Q: What does HSE06 give for trigonal barium iodate (P$\bar{3}$)?
A: The calculated minimum vertical gap between the valence and conduction bands is 5.85 eV.

Q: What does r2SCAN+U give for triclinic iron vanadium oxide FeVO$_{3}$ (P$\bar{1}$)?
A: The E$_{f}$ is -2.1 eV atom⁻¹.